| compound | system | theory | remark | net per-cycle Mo growth at 200 °C [atoms/nm²] | net per-cycle Mo growth at 300 °C [atoms/nm²] | net per-cycle Mo growth at 400 °C [atoms/nm²] |
|---|---|---|---|---|---|---|
| thermal ALD of Mo on Mo(321) from Mo(C6H6)2, then N2H4 | doses: 10 Pa for 2 s then 100 Pa for 10 s, with 5 s purges | a mean-field microkinetic model on rev-vdW-DF2 (worse than guessing on published processes) | this model missed its lab check; every site acts as a step edge in the model; the precursor already loosens a ligand as it lands; the model has no sink for the precursor's carbon, so any that stays limits growth; saturation is unsure, as dense layers rebuild the surface; no growth of Mo, with solid C favoured; that may be false, as this functional puts deposition too far uphill | 0.00 | 0.00 | 0.056 |